Calculated properties

Formula & Space group & System & Theory & Theoretical VBM–CBM gap [eV] \\
\hline
tetragonal TlAlPo$_2$ & #140 & - & rSCAN & 0.59 \\
Ga3Se2S & P3m1 & -0.75% biaxial strain in the (0001) plane & DD-RSH-CAM & 2.35 \\